Simulation summary

Mn2OSe in R-3m, no. 166
functional: BLYP
computed band gap: 0.00 eV

Si2GeO6 in C2, no. 5, biaxially strained by -0.8% in the (010) plane
functional: PBE
volume: 13.4 Å³ per atom